Calculated properties

amorphous InGaZnO_x (In/Ga/Zn molar ratio 1/4/1), Zn atom (bonded to 4 O; 2.84 Å from the defect) at interstitial H (charge -1; as H on metal; nearest metals In at 1.7 Å, Ga at 2.6 Å, In at 2.7 Å, Ga at 2.8 Å and Zn at 2.8 Å) / HSE06 on r²SCAN geometries (remark: such values missed their lab check; a learned potential made the glass; usually not the lowest form at this charge) / ⁶⁷Zn C_Q 14.9 MHz
wurtzite GaN (space group P63mc), Cd on Ga's site next to Si on Ga's site, charge +1, spin 1/2, about C1 symmetry, nucleus: Ga with 4 N at 1.93 to 1.95 Å, 1.95 Å from the atom with the most spin, the lower in isotropic coupling's size of 2 such / DD-PBE0 on HSE06 geometries / ⁶⁹Ga quadrupole coupling constant 14.2 MHz / Voronoi atomic spin population ρ -0.006 electrons
amorphous InGaZnO_x (In/Ga/Zn molar ratio 4/1/1), O atom (bonded to 2 In and 1 Ga; 3.94 Å from the defect) at an O vacancy (charge +2; the missing O was bonded to 4 In; nearest metals In at 2.2 Å, In at 2.4 Å, In at 2.5 Å, In at 2.7 Å and In at 3.6 Å) / r2SCAN meta-GGA (remark: such values missed their lab check; a learned potential made the glass) / ¹⁷O quadrupolar coupling constant C_Q 5.77 MHz / quadrupolar asymmetry 0.46
pristine (111) facet of Ir, ordered monolayer of the carboxylic acid C7H5F9O2 (R-COOH → RCOO* + ½ H2, R = 1H,1H,2H,2H-perfluorohexyl) / rev-vdW-DF2 (remark: this kind of calculation missed its lab check) / most stable coverage by energy per molecule (among 2.24, 2.62 and 3.14) 3.14 molecules/nm²
the aqueous cleavage of the Zr-O bond of Zr(OH)F2-OZr(OH)3 (a cluster model of ZrO2) by F⁻, 3 further explicit waters, etchant at 1 mol/L, a path on which the metal first binds the new group / PBE0-D3(BJ)/SMD//B3LYP-D4 (remark: this method missed its lab check; the metal has fewer neighbors than in many solids, so may react far more easily than its film; the metal may hold too few waters; ωB97M-V's barriers on metals are below measured ones; forms with a further bridge, which can be much lower, were left out) / Gibbs free energy barrier at 25 °C (largest rise from the reactants or any preceding minimum) 58.2 kJ mol⁻¹ / log10 of the Eyring rate constant per bond (s⁻¹) at 25 °C and 1 M etchant 2.6
Si-N cleavage reaction in silicon nitride wet etching by aqueous HF₂⁻ (model cluster SiF₃-N(SiH₃)₂), microsolvated by 6 extra waters, 1 mol/L etchant, associative route / LC-ωPBE-D3(BJ)/SMD//B3LYP-D4 (remark: this method missed its lab check) / reactant-complex free energy at 25 °C, referenced to the free reactants 32.9 kJ mol⁻¹ / ΔG for forming the first intermediate, an adduct, from the separate reactants at 25 °C -23.9 kJ mol⁻¹ / Gibbs free energy of TS2 (Si–F bond formation with H transfer) relative to the separated reactants at 25 °C 12.5 kJ mol⁻¹ / relative Gibbs energy of the adduct INT2 (25 °C, separated reactants as zero) -21.7 kJ mol⁻¹ / Gibbs energy ΔG of transition state 3 (involving 2 hydrogen transfers) at 25 °C referenced to the reactants at infinite separation -10.6 kJ mol⁻¹ / Gibbs free energy of the third intermediate (adduct) relative to the separated reactants at 25 °C -62.6 kJ mol⁻¹
adsorbate-free β-Si₃N₄(0001), Cl atom (bonded to N of the surface) of reacted ClF3 (split into Cl (on N) and 3 × F (on Si)), 0.67 nm⁻² coverage / r²SCAN on r²SCAN+rVV10 geometries (remark: the surface is metastable, as it has a lower form; other products may be lower; less sure, as electrons probably drifted into a level that the hole pulls down) / final-state Bader charge of Cl, including the core-hole charge 0.40 e / Bader electrons gained by the adsorbate upon core-hole creation (overestimates the charge transfer) 0.61
a single Ag adatom at a close-packed step of V(110) / DFT (PBEsol) / E_step − E_terrace (adatom at the lower step edge) -0.313 eV
ruthenium dioxide (space group P4₂/mnm, no. 136), rutile-type, tension parallel to [100] (other stress components fully relaxed) / DFT (PBEsol) (remark: not checked against measurements; in r2SCAN an instability sets in before the peak) / engineering tensile strain at peak stress 28.8 %
BN (space group F-43m), recoiling B atom, bonded to 4 N, 184-atom cell at 0 K, kicked along [0.34 0.92 -1], 49° from pointing at a bonded neighbour, on a line that passes 0.6 Å from the B atom 2.5 Å ahead, one trajectory after a recoil of 74 eV / r²SCAN molecular dynamics / PKA kinetic energy at t = 22.65 fs 1.63 eV / PKA kinetic energy at t = 34.66 fs 0.64 eV / PKA kinetic energy at t = 51.6 fs 0.44 eV / PKA kinetic energy at t = 75.95 fs 0.36 eV / PKA kinetic energy at t = 115.38 fs 0.66 eV / PKA kinetic energy at t = 171.25 fs 0.28 eV
Si-Si bond cleavage in SiF₃-SiH(SiH₃)₂ (a cluster model of silicon) by OH⁻ in aqueous solution, microsolvated by 3 extra waters, 1 mol/L etchant, associative route / ωB97M-V/SMD//B3LYP-D4 (remark: this method missed its lab check) / Gibbs free energy barrier at 25 °C (largest rise from the reactants or any preceding minimum) 53.2 kJ mol⁻¹ / log10 of the Eyring rate constant per bond (s⁻¹) at 25 °C and 1 M etchant 3.5
the gas-phase dissociation PhPO3H2 → C6H6O3P (SMILES [O]P(=O)(O)c1ccccc1) + H, parent molecule: phenylphosphonic acid / CCSD(T)//ωB97X-D3(BJ) (remark: not checked against measurements) / BDE at 0 K 4.91 eV
SiHMe3 adsorbed on Si(111), with one CH3 on each top Si atom, coverage 0.87 per nm², intact / r²SCAN+rVV10 (remark: not checked against measurements) / Ead (negative values indicate attraction to the surface) -0.27 eV
wurtzite aluminum nitride, hafnium-lithium pair (Hf_Al–Li_Al), charge +1, spin 1, about Cs symmetry, nucleus: N with 2 Al at 1.85 Å, 1 Li at 1.98 Å and 1 Hf at 1.99 Å, 3.22 Å from the atom with the most spin / HSE06 hybrid DFT / isotropic part of the nitrogen-14 hyperfine tensor 3.05 MHz / ¹⁴N dipolar HFCC A_dip (A∥ = A_iso + 2A_dip) 1.27 MHz / ¹⁴N quadrupole coupling constant e²qQ/h -1.09 MHz / η_EFG 0.06 / Voronoi atomic spin population ρ 0.061 electrons / atomic s spin population ρs (PAW sphere) 0.003 electrons
Ge(110), with one H on each top Ge atom, after adsorbing 26.5 O per nm², reaction H2O(g) → O(surface) + H2(g), 1.36 nm² cell / rev-vdW-DF2//r²SCAN+rVV10 (remark: r2SCAN+rVV10 missed its lab check on metals; a rebuilt layer, which a real surface needn't reach) / coverage-averaged reaction energy, 0 → this coverage -0.09 eV
LaF3(0001), ligand transfer F* + Zn(C2H5)2 → C2H5* + ZnF(C2H5), which hands C2H5 to a top La atom (originally bonded to 9 F), 1.33 nm² cell / r²SCAN+rVV10 / C-La separation at the saddle point (bond formed in the reaction) 2.60 Å / Zn-F separation at the saddle point (bond formed in the reaction) 1.88 Å / Zn-C separation at the saddle point (bond broken in the reaction) 2.96 Å / lower bound for the TS imaginary mode (magnitude) 57 cm⁻¹